compound; space group; case; method; remark; result
4H-SiC; P63mc; interstitial N, 4H polytype, charge +2, spin 1/2, about Cs symmetry, nucleus: C with 4 Si at 1.84 to 1.90 Å, 3.66 Å from the atom with the most spin, mean of 4 alike; r²SCAN on HSE06 geometries; -; net spin on the atom (in its Voronoi cell) 0.025 electrons
one additional Cl atom incorporated in an amorphous Ru50Ta50 matrix; -; mean of the per-cell values; r²SCAN on a learned potential's geometries; "a learned potential made the glass; too high, as those sites weren't relaxed in DFT"; median energy of its other sites above the most stable 2.14 eV
Ru(dmbd)(CO)3 adsorbed on Ru(0001) precovered with 7.5 H per nm²; -; 1.59 nm² cell, dmbd: 2,3-dimethylbutadiene; optB88-vdW//rev-vdW-DF2; "the same calculation in rev-vdW-DF2 missed its lab check on clean surfaces; a ligand is bound by another atom than usual"; adsorption energy (negative if bound) -3.38 eV
orthorhombic (Pca2_1) HfO2(001) ferroelectric capacitor with Ti-terminated TiN(111) electrodes at zero bias; -; 6 cation layers, rock-salt TiN strained to match the film, abrupt interfaces, single domain, polarization referenced to cubic fluorite; PBEsol on r²SCAN+rVV10 geometries; "the same calculation in HSE06 missed its lab check; the film is so thin that its interfaces distort its middle"; "electron barrier (interface that the polarization points away from) 0.94 eV; electron barrier (interface that the polarization points toward) 1.03 eV; hole barrier (interface that the polarization points away from) 3.43 eV; hole barrier (interface that the polarization points toward) 3.34 eV"
orthorhombic (Pca2_1) Hf0.5Zr0.5O2(001) ferroelectric capacitor with Mo(110) electrodes at zero bias; -; 8 cation planes thick, ordered alloy, bcc Mo strained to fit the film, single domain, polarization counted from cubic fluorite, with Si in place of all the outermost cations at its top interface, at the bottom electrode; LDA on r²SCAN+rVV10 geometries; "the same calculation in r2SCAN+rVV10 missed its lab check; an interface reacted; includes any change in the interface's bonding"; change in the electron barrier on polarization switching (pointing away from the electrode minus toward it) 0.04 eV
amorphous indium gallium zinc oxide with an atomic ratio of In:Ga:Zn = 2:2:1; -; O atom (bonded to 2 In and 1 Ga at 1.82 to 2.11 Å), pristine structure from quench run 6; r²SCAN; "such values missed their lab check; a learned potential made the glass"; "quadrupole coupling C_Q of ¹⁷O 4.97 MHz; field-gradient asymmetry η 0.49"
gas-phase reaction ZnI2 + HF → ZnFI + HI; -; -; ωB97M-V//PBE0-D3(BJ); not checked against measurements; "reaction enthalpy at 298 K 79.8 kJ/mol; Gibbs energy of reaction at 298 K and 1 bar 76 kJ/mol; Gibbs energy of reaction at 500 K and 1 bar 73 kJ/mol; Gibbs energy of reaction at 700 K and 1 bar 69 kJ/mol"
monoclinic hafnium(IV) oxide; -; carbon-on-hafnium substitution (CHf), charge state 0, off-center C resembling a vacancy-interstitial pair, defect density 1e20 cm⁻³; HSE06 (partly with r²SCAN force constants) + T-matrix and Boltzmann transport; "the same calculation in r2SCAN missed its lab check; the host's anharmonic force constants fit less well than usual"; "mean phonon-defect scattering rate (1.5 THz) 13 ns⁻¹; mean phonon-defect scattering rate (2 THz) 42 ns⁻¹; mean phonon-defect scattering rate (3 THz) 110 ns⁻¹; mean phonon-defect scattering rate (4 THz) 110 ns⁻¹; mean phonon-defect scattering rate (6 THz) 140 ns⁻¹; mean phonon-defect scattering rate (8 THz) 140 ns⁻¹"
Cu3Al; No. 59; V_Cu-V_Al divacancy, in the setting with a < b; PBEsol + transition-state theory with r²SCAN vibrations; "the same calculation in r2SCAN missed its lab check on diffusion in compounds; its lowest form is 2 × Cu vacancy plus Cu on Al's site; a lower path may exist"; log10 of the defect's own diffusion coefficient in cm²/s at 300 °C (along a) -11.6
β-Si3N4(0001) surface with 6.0 NH2/nm² and 6.0 NH/nm²; -; reaction N-H* + Si(nPr)Cl3 → N-Si(nPr)Cl2* + HCl (first ligand exchange), A = 1.50 nm² per surface cell; transition-state theory on r²SCAN+rVV10; this method missed its lab check on barriers; "log10 of the rate of crossing the barrier in s⁻¹ (from the gas at 1 Torr, per free site, 100 °C) -2.1; log10 of the rate of crossing the barrier in s⁻¹ (from the gas at 1 Torr, per free site, 200 °C) -1.9; log10 of the rate of crossing the barrier in s⁻¹ (from the gas at 1 Torr, per free site, 300 °C) -1.7; log10 of the rate of crossing the barrier in s⁻¹ (from the gas at 1 Torr, per free site, 400 °C) -1.5; log10 of the rate constant of crossing the barrier in s⁻¹ (from the adsorbed state, 100 °C) 4.5; log10 of the rate constant of crossing the barrier in s⁻¹ (from the adsorbed state, 200 °C) 6.1"
gaseous SiBr4; -; name: silicon tetrabromide; ωB97X-D3(BJ); -; "Hirshfeld charge on the Si atom 0.25 e; Hirshfeld charge on each Br atom -0.06 e"
Σ37 (610)[001] symmetric tilt grain boundary in bcc W; -; -; LAK + Landauer transport; the same calculation in r2SCAN missed its lab check; "specific resistance 0.834 fΩ m²; mean electron reflection probability 39.4 %; Landauer conductance per area 0.4720 ×10¹⁵ S/m²"